NaCuV2O6 [I222] by DFT-PBEsol → net magnetization 0.00 μ_B/atom
CdI2-type platinum dioxide by DFT-r2SCAN → net magnetization 0.00 μ_B/atom
MnV3O(OH)10·H2O [Pc] by r²SCAN+U+rVV10 → density ρ 3.11 g cm⁻³, ΔE vs. competing phases 5 meV atom⁻¹
rock-salt cobalt(II) oxide [Fm-3m], element: Co by r²SCAN+U+V → average linear-response Hubbard U (r2SCAN) 6.28 eV, average metal–ligand intersite Hubbard V from linear response (r2SCAN) 0.64 eV
Hf3Te2S2Br4 [P2/m] by DFT-HSE06 → calculated minimum vertical gap between the valence and conduction bands 0.55 eV
Tm3AuO [Pm-3m] by DFT-PBE → density ρ 12.07 g cm⁻³, ΔE vs. competing phases 139 meV atom⁻¹, N(EF) 0.65 per eV per atom
DyMgPd2 [Fm-3m] by DFT-r2SCAN (remark: 4f moments left out) → net magnetization 0.00 μ_B/atom
ThZr2Te6 [R-3] by DFT-HSE06 → calculated minimum vertical gap between the valence and conduction bands 1.28 eV
RbCoF4 [Cmcm] by r²SCAN+U → density ρ 3.75 g cm⁻³, ΔE vs. competing phases 13 meV atom⁻¹
BaZn2GeAs [I4mm] by r²SCAN+rVV10 → mean atomic volume 22.6 Å³/atom
LaPaS4 [R-3m] by DFT-r2SCAN → density ρ 5.68 g cm⁻³, ΔE vs. competing phases -50 meV atom⁻¹, E_coh per atom 5.83 eV/atom
Cs2TlNbSe4 [I-42m] by DFT-HSE06 → calculated band gap 2.61 eV
AgTiF5 [Imma] by DFT-r2SCAN → ΔEf -2.92 eV/atom
NaPd2AlO6 [C2/m] by r²SCAN+rVV10 → ΔEf -1.47 eV/atom
ordered Rb0.5K0.5I [R-3m] by r²SCAN+rVV10 → ΔEf -1.70 eV/atom
La2PtSi2 [Cmcm] by DFT-r2SCAN → mean atomic volume 23.9 Å³/atom